Computed values

crystal, case, method, remark, isotropic ⁷³Ge hyperfine coupling a [MHz], axial ⁷³Ge hyperfine coupling b (A∥ = a + 2b) [MHz]
diamond-cubic germanium, "substitutional Mn (Mn_{Ge}), at the measured lattice, charge -1, spin 2, about Cs symmetry, nucleus: Ge with 3 Ge at 2.43 to 2.44 Å and 1 Mn at 2.46 Å, 2.46 Å from the atom with the most spin", PBEsol on HSE06 geometries, the isotropic part lacks core polarization, 1.22, 0.15